Formula & Symmetry & System & Functional & Remark & Result \\
\hline
h-boron nitride & P6$_{3}$/mmc, hexagonal & defect pair of Be replacing B and Al replacing B, experimental lattice constants, charge state +1, spin S = 1, near-C1 point symmetry & HSE06 & - & combined contribution of all aluminum atoms to the net spin magnetisation 0.00 electrons; combined contribution of all boron atoms to the net spin magnetisation -0.06 electrons; combined contribution of all beryllium atoms to the net spin magnetisation 0.00 electrons; combined contribution of all nitrogen atoms to the net spin magnetisation 2.06 electrons \\
the reaction chd* → cyclo[CH2CHCHCHCHCH]* + H* on Rh(111) precovered with 7.9 CO per nm² & - & 1.01 nm² cell, chd: 1,3-cyclohexadiene & RPBE//rev-vdW-DF2 & the clean surface's value is doubtful & change in apparent activation energy relative to the clean surface, both measured from the gas phase 1.70 eV \\
8-formula-unit perovskite BaTiO$_{3}$ cell containing 2 K substituted for Ba and 1 vacant O site & - & most stable configuration found, fully relaxed, monoclinic Cm, pseudocubic a ≤ b ≤ c & PBEsol & not checked against measurements; the cell is polar, so this may be a frozen ferroelectric's response; includes local shifts around the defects & ionic dipole moment per unit volume from formal charges 22.1 μC/cm2 \\
the reaction Ni(iPr-dad)2(g) + 19 O2(g) → Ni(s) + 12 CO2(g) + 4 HCN(g) + 14 H2O(g) & - & iPr-dad: 1,4-diisopropyl-1,4-diazabutadiene & ωB97M-V with measured sublimation enthalpies & this method missed its lab check & 298 K reaction enthalpy -76.63 eV \\
4H-carborundum & - & defect pair of an interstitial H atom and a C monovacancy, C_h site, net magnetic moment 0 μB at q = +3 and 1 μB at q = +2, not the lowest-energy form but a metastable one at q = +3 & HSE06 & one charge is never the lowest (negative U) & configuration-coordinate difference ΔQ between the q = +3 and q = +2 equilibrium geometries 1.40 amu^½ Å; maximum atomic displacement between charge states +3 and +2 0.71 Å \\
Ir(acac)(CO)$_{2}$(g) + CH$_{3}$SH(g) → Ir(CH$_{3}$S)(CO)$_{2}$(g) + Hacac(g) & - & Hacac: acetylacetone (enol), acac: acetylacetonate & transition-state theory with Eckart tunneling on r2SCAN-D4//ωB97X-D3(BJ) & the same calculation in ωB97M-V missed its lab check on rates; in ωB97M-V at 300 °C it's limited by the products' separation, so only an upper bound; part of the path wasn't followed, so the barrier may be higher & log10 of the bimolecular rate constant in cm³/(molecule·s) at 100 °C (high-pressure limit) -22.5; log10 of the bimolecular rate constant in cm³/(molecule·s) at 200 °C (high-pressure limit) -19.5; log10 of the bimolecular rate constant in cm³/(molecule·s) at 300 °C (high-pressure limit) -17.5; log10 of the bimolecular rate constant in cm³/(molecule·s) at 400 °C (high-pressure limit) -16.2 \\
protolytic elimination of HCl from GeCl$_{2}$(OH)$_{2}$ + H$_{2}$O to form GeCl(OH)$_{3}$ in the gas phase & - & - & transition-state theory with Eckart tunneling on ωB97M-V//ωB97X-D3(BJ) & this method missed its lab check on rates; part of the path wasn't followed, so the barrier may be higher & log10 of the reaction efficiency k/k$_{coll}$ at 100 °C in the high-pressure limit -12.4; log10 of the reaction efficiency k/k$_{coll}$ at 200 °C in the high-pressure limit -11.0; log10 of the reaction efficiency k/k$_{coll}$ at 300 °C in the high-pressure limit -10.0; log10 of the reaction efficiency k/k$_{coll}$ at 400 °C in the high-pressure limit -9.3 \\
ZrO$_{2}$(-111) (monoclinic phase, bare surface) & - & ligand transfer O* + SiF4 → O-SiF3* + F*, which hands F to a top Zr atom (originally bonded to 6 O), 1.33 nm² surface cell & RPBE//r2SCAN+rVV10 & not checked against measurements & adsorption energy before reaction (negative if bound) -0.46 eV; reaction energy from the separated reactants to the product -0.78 eV \\
F-adsorbed Si(100) (θ = 13.5 F/nm², clean starting surface: p(2×2), buckled dimers) & - & removal of one surface atom as SiF3(g), 1.18 nm² surface cell & r2SCAN+rVV10 & not checked against measurements; a rebuilt layer, which a real surface needn't reach; an upper bound & E$_{removal}$ (easiest site found, any ligands from the surface) 2.86 eV \\
180° domain wall on (010) in polar orthorhombic (Pca21) Hf$_{0.857}$Y$_{0.071}$Nb$_{0.071}$O$_{2}$ & - & opposite tetragonal pattern on the two sides, polar layers in registry, local Pbca structure, one random alloy configuration, 168-site supercell & r2SCAN+rVV10 & - & single-domain lattice parameter a 5.241 Å; lattice constant b (of a single domain) 5.033 Å; single-domain lattice constant c 5.057 Å \\
single Al adatom at an In-substituted A-type step of Al(111), with every second edge atom replaced by In & - & - & r2SCAN+rVV10 & this method missed its lab check on barriers; the adatom is metastable, as it's lower once it enters or rearranges the surface; the added element's arrangement is assumed & E$_{a}$ for hopping on the upper terrace 0.056 eV; activation energy for adatom hopping along the foot of the step 0.344 eV; interlayer hopping barrier E$_{a}$, upper step edge → lower terrace 0.569 eV; step-edge (Ehrlich–Schwoebel) barrier for interlayer hopping, descent saddle minus terrace saddle 0.555 eV; push-out barrier for step descent, from the upper edge 0.064 eV; Ehrlich-Schwoebel (ES) barrier, exchange mechanism, as descent saddle minus terrace saddle 0.051 eV \\
MFM capacitor at V = 0 (film: Pca21 HfO$_{2}$ (001), both electrodes: Mo (110)) & - & 8 cation planes thick, bcc Mo strained to fit the film, abrupt single-domain model, polarization counted from cubic fluorite, with 1/2 N added for each outermost cation at its top interface, at the bottom electrode & PBEsol on r2SCAN+rVV10 geometries & the same calculation in r2SCAN+rVV10 missed its lab check; includes any change in the interface's bonding & switching-induced shift of the electron injection barrier (P away from minus toward the electrode) -0.46 eV \\
hexagonal lanthanum sesquioxide & - & defect pair of Hf replacing La and Al replacing La, charge -1, atom: O with 1 Al at 1.77 Å, 1 Hf at 2.34 Å and 2 La at 2.48 to 2.49 Å, 1.8 Å from the defect & HSE06 ΔSCF on r2SCAN geometries & such values missed their lab check & ΔE$_{B}$(O 1s) relative to the same site in the perfect lattice 0.48 eV; O 1s XPS chemical shift vs. the mean of all oxygen sites in the defect-free crystal 0.61 eV \\
α-cristobalite SiO2(101) with 4.9 single silanols per nm² & - & reaction O-AlMe2* + H2O2 → O-AlMe(OOH)* + CH4 (co-reactant's ligand exchange; following O-H* + AlMe3 → O-AlMe2* + CH4; the grafted Al is bonded to one O and one OH of the surface), 1.63 nm² cell & transition-state theory on r2SCAN+rVV10 & this method missed its lab check on barriers & base-10 logarithm of the forward reaction rate constant (s⁻¹) from the adsorbed complex at 400 °C 7.8 \\
moly disilicide (MoSi$_{2}$) & I4/mmm, tetragonal & chlorine trapped by the molybdenum vacancy, Cl coordinated by 5 Si & r2SCAN & - & q$_{Bader}$(Cl) -1.03 e; volume of the Cl atom's Bader basin 16.0 Å3 \\
O interstitial in amorphous In-Ga-Zn-O (In:Ga:Zn = 1:1:2) & - & mean across sites & HSE06 (relaxed in HSE06) + transition-state theory with r2SCAN prefactors & a learned potential made the glass; not checked against measurements; it may sooner change its charge at some sites; a lower hop is often missed & log₁₀(k/s⁻¹) for the lowest-barrier hop of the excess oxide ion, q = -2, 100 °C 1.2; log₁₀(k/s⁻¹) for the lowest-barrier hop of the excess oxide ion, q = -2, 250 °C 4.7; log₁₀(k/s⁻¹) for the lowest-barrier hop of the excess oxide ion, q = -2, 400 °C 6.6 \\
AlTi$_{2}$C & P6$_{3}$/mmc, hexagonal & interstitial F atom, in equilibrium with HF and H$_{2}$ at 1 bar each, compound phases excluded & PBEsol on rescaled r2SCAN geometries & not checked against measurements & common logarithm of the equilibrium F-to-host atom ratio in solid solution at 400 °C -2.7; common logarithm of the equilibrium F-to-host atom ratio in solid solution at 800 °C -3.3 \\
polar Pca2₁ phase of Hf$_{0.5}$Zr$_{0.5}$O$_{2}$ with 3.12 cat.% Sr and compensating vacancies on 1.56% of O sites & - & (001) film, +2% biaxial strain, Zr$_{16}$Hf$_{15}$SrO$_{63}$ SQS cell, homogeneous polarization switching via the tetragonal phase & r2SCAN+rVV10 & the band's highest image may be no saddle; the tetragonal structure is no minimum here, so the path may pass by others & volume per cation site at the transition state 34.79 Å3; theoretical band gap (at the transition state) 4.2 eV \\
a free-standing (001) film of 6 cation layers cut from polar orthorhombic (Pca21) Hf0.5Zr0.5O2 & - & polar axis c, Hf and Zr in alternate planes, with 3 H2O taken up on each face per 26 Å² cell, faces named by its polarization as cut & HSE06 on r2SCAN+rVV10 geometries & not checked against measurements; the film left that phase as it relaxed, and what it became depends on the search; some molecules are loosely bound and turn easily; sensitive to the arrangement of H & vacuum level step across the film (positive-polarization side minus negative-polarization side) 0.87 eV \\
an O vacancy with added 2 H near the interface of SiO2 on Si0.75Ge0.25(110) strained to Si & - & 0.3 Å into the amorphous SiO2 from interface 1 & HSE06 & one site in one model; not checked against measurements & energy released on binding 2 free H atoms at constant charge 0 5.06 eV; energy gained on binding 2 isolated hydrogen atoms, Fermi level at the VBM of Si$_{0.75}$Ge$_{0.25}$ 5.06 eV; energy to remove 2 H atoms to the free-atom limit, Fermi level at the Si$_{0.75}$Ge$_{0.25}$ midgap 5.06 eV; binding energy vs. 2 free H atoms (bound if > 0), Fermi energy at the conduction-band minimum of Si$_{0.75}$Ge$_{0.25}$ 5.06 eV \\
bare GaAs(110) slab & - & etch step *AsH2 + *AsH → *As + AsH3(g) (AsH3 forming from AsH2 and a neighbouring AsH; once the site has reacted with 3 HBr), 1.35 nm² surface cell & r2SCAN+rVV10 & its k-points omit Γ, so the gap may be too wide; the initial surface may have a lower form & theoretical thin-slab energy gap before the reaction step, taking surface states into account 1.74 eV \\
ScF3(100) at its sixfold site & - & reaction Sc* + 3 F* + 3 Si(CH3)3(OCH3)(g) → Sc vacancy + Sc(OCH3)3(g) + 3 SiF(CH3)3(g) at a top Sc atom (originally bonded to 6 F), 1.62 nm² cell & HSE06-D3(BJ)//r2SCAN+rVV10 & r2SCAN+rVV10 missed its lab check on which materials etch; includes a rearrangement of the surface; the vacancy's form may be peculiar to r2SCAN+rVV10 & net reaction energy per atom removed 5.06 eV \\
InGaZnO$_{4}$ with an amorphous structure & - & hydroxyl's O at interstitial H (charge +1) & LAK on r2SCAN geometries & such values missed their lab check; a learned potential made the glass; some sites aren't minima in HSE06; some sites include a lasting rearrangement of the glass & size of the quadrupole coupling C_Q of ¹⁷O, mean over the 4 sites where it's bonded to 2 In 6.67 MHz; mean absolute nuclear quadrupole coupling constant C_Q of oxygen-17 across the 7 sites bonded to 2 indium and 1 gallium neighbours 5.66 MHz; mean absolute nuclear quadrupole coupling constant C_Q of oxygen-17 across the 9 sites bonded to 1 indium and 1 gallium neighbours 5.72 MHz \\
MoN(PF$_{3}$)* → MoN* + PF$_{3}$* on the Mo/N-terminated β-Mo$_{2}$N(001) surface & - & - & harmonic transition-state theory on optB88-vdW//rev-vdW-DF2 & the same calculation in rev-vdW-DF2 missed its lab check on barriers; a ligand is bound by another atom than usual; no saddle was found on the path & log₁₀ of the forward rate constant k$_{f}$ (s⁻¹) at 200 °C 9.7; log₁₀ of the forward rate constant k$_{f}$ (s⁻¹) at 300 °C 10.5; log₁₀ of the forward rate constant k$_{f}$ (s⁻¹) at 400 °C 11.1 \\
Ga$_{2}$O$_{3}$ with an amorphous structure & - & O atom (bonded to 3 Ga at 1.84 to 1.94 Å) (the highest in coupling of 3 such), no defects, quench #5 & LAK on r2SCAN geometries & such values missed their lab check; a learned potential made the glass & electric quadrupole coupling constant C_Q of the O-17 nucleus 4.08 MHz \\
single W adatom on the Ta(110) surface whose outermost layer is one-quarter Zr & - & - & RPBE & not checked against measurements; the added element's arrangement is assumed & adatom migration barrier for hopping in the most favorable direction 1.554 eV; exchange diffusion barrier with a surface atom 2.233 eV \\
(0001)-oriented LaF$_{3}$ surface & - & ligand transfer F* + SiF2Cl2 → Cl* + SiF3Cl, which hands Cl to a top La atom (originally bonded to 9 F), 1.33 nm² surface cell & rev-vdW-DF2//r2SCAN+rVV10 & not checked against measurements; other bonds change too & energy of the separated products relative to the most strongly bound state found 0.58 eV \\
clean (110) surface of RuAl & - & C atom (bonded to O and Co, and to Ru of the surface; one of 2 alike) of intact adsorbed dicobalt hexacarbonyl tert-butylacetylene, 1.00 nm⁻² coverage & PBEsol ΔSCF on r2SCAN+rVV10 geometries & its lab check passed, but had no case like this; partly dissociated, with a bond stretched by over 18%; at best metastable, as a reacted form is lower & C 1s BE (vs. E$_{F}$, one-point calibration to experiment) 285.39 eV \\
clean Pt(111) & - & C atom (in C3H9Si; bonded to 3 H and Si; one of 3 alike) of the adsorbed product of the step SiHMe3 → SiMe3* + H*, 0.94 nm⁻² coverage & r2SCAN ΔSCF on r2SCAN+rVV10 geometries & its lab check passed, but had no case like this; the program warned about the relaxation's electronic state; the product may have lower forms & C 1s BE (vs. E$_{F}$, one-point calibration to experiment) 282.88 eV \\
the reaction Al(Cp)* → Al* + (Cp)* on Al/Cu-terminated θ-CuAl2(101) & - & - & rev-vdW-DF2 & this method missed its lab check & forward barrier E$_{a}$,fwd, referenced to the adsorbed reactant 0.49 eV; apparent activation energy relative to the gas-phase reactant -1.14 eV \\
SiH$_{2}$I$_{2}$* → SiHI$_{2}$* + H* on the Si-terminated NiSi$_{2}$(111) surface with 1.7 PF$_{3}$/nm² preadsorbed & - & surface cell area 1.15 nm² & harmonic transition-state theory on r2SCAN+rVV10//rev-vdW-DF2 & the same calculation in rev-vdW-DF2 missed its lab check on clean surfaces' barriers; an adsorbed state may be short-lived & log₁₀ of the forward rate constant k$_{f}$ (s⁻¹) at 200 °C 7.3; log₁₀ of the forward rate constant k$_{f}$ (s⁻¹) at 300 °C 8.2; log₁₀ of the forward rate constant k$_{f}$ (s⁻¹) at 400 °C 8.9; log10 k$_{b}$ (s⁻¹ per site, unit coverages) at 300 °C -2.3 \\
amorphous In-Zn-O with In:Zn = 2:1 & - & H atom (of a hydroxyl; nearest O at 0.986 and 1.75 Å; its O has In at 2.19 Å (which has 6 O), In at 2.23 Å (5 O), In at 2.23 Å (5 O)) at interstitial H (charge +1; as a hydroxyl; nearest metals Zn at 2.3 Å, In at 2.6 Å, In at 2.7 Å, In at 2.7 Å and In at 2.8 Å) & LAK on r2SCAN geometries & such values missed their lab check, which had only other elements; a learned potential made the glass; the structure isn't a minimum in HSE06 & ²H C_Q 0.223 MHz; EFG asymmetry parameter η 0.06 \\